First-principles data

α-cristobalite SiO2(101) with 4.9 NH2 per nm², N atom (in C9H24HfN3; bonded to 2 C and Hf; one of 2 alike) of the adsorbed product of the step N-H* + Hf(NEtMe)4 → N-Hf(NEtMe)3* + HNEtMe, coverage 0.61 per nm²
functional: HSE06 ΔSCF on r2SCAN+rVV10 geometries
remark: not checked against measurements; one of several forms of this termination; the surface is metastable, as it has a lower form; the product may have lower forms
binding-energy offset of the N 1s photoemission line from that of N bonded to one Hf and 2 C in Hf(NMeEt)4 gas: -1.10 eV